Simulation summary

Crystal  Space group  Case  Method  Remark  N_unpaired (q = 0)  N_unpaired (q = -1)
ordered In1.5Al0.5O3  R-3, no. 148  point defect Mg_{Al}, 3b position, fractional coordinates 0, 0, 0.5  r2SCAN with HSE06 band edges  further charges may be stable  1  0.00
Be2ZnS3  Fdd2, no. 43  point defect Li_{Zn}  r2SCAN with HSE06 band edges  further charges may be stable  1  0.00